| compound | case | method | remark | result |
|---|---|---|---|---|
| amorphous Si₂N₂O with NH₂, OH and NH surface densities of 1.7, 3.4 and 3.4 nm⁻², respectively | etch step (*NH)(*O)SiF2 + HF(g) + HF(g) → (*O)SiF3···*NH2 + HF(g) (HF adding across the Si-N back bond, with a second HF as the proton's relay; once the site has reacted with 1 HF), at the Si initially coordinated to two F (1.58, 1.60 Å), one O (1.62 Å) and one N (1.68 Å), 1.18 nm² surface cell | r2SCAN+rVV10 | its edge-sharing tetrahedra may be unusually reactive; one patch of a glass that a learned potential made; one site of one small amorphous model; the surface is metastable, as it has a lower form | product Si-F bond length (new bond) 1.68 Å; product N-H bond length (new bond) 1.02 Å |
| an isolated pair of neutral He and Te atoms | lowest electronic state found, spin-unrestricted | scalar-relativistic r2SCAN | - | number of unpaired electrons (n_α − n_β) at r = 0.35 Å 0.00; number of unpaired electrons (n_α − n_β) at r = 0.4 Å 0.00; number of unpaired electrons (n_α − n_β) at r = 0.45 Å 0.00; number of unpaired electrons (n_α − n_β) at r = 0.5 Å 0.00; number of unpaired electrons (n_α − n_β) at r = 0.6 Å 0.00; number of unpaired electrons (n_α − n_β) at r = 0.7 Å 0.00 |
| amorphous In-Ga-Zn oxide (In:Ga:Zn = 1:4:1) | Ga atom (bonded to 5 O at 1.84 to 2.00 Å), defect-free, quenched sample 2 | HSE06 on r2SCAN geometries | such values missed their lab check; a learned potential made the glass | ⁷¹Ga QCC (C_Q) 15.5 MHz |
| N vacancy close to the GaN(0001)/Al₂O₃ interface | 0.9 Å deep in GaN from interface 2, the N-polar (0001̄) face of GaN in contact with Al₂O₃, coordinated by 1 Al and 3 Ga | r²SCAN | one site in one model; a metastable level in HSE06; the same calculation in HSE06 missed its lab check | +2/+1 trap level above the GaN valence band edge 0.19 eV |